Calculated properties

[PET-OMat-S (machine-learned potential)] Au5Cu3Sn8 (P-3m1), Sn_Au^{×} defect (site 2 of 3), 48 atoms per supercell, pure elements as reference: ΔE_f = 1.14 eV
[hybrid DFT (HSE06)] Cu2CdSnTe4 (I-42m): calculated electronic gap between occupied and empty levels = 0.673 eV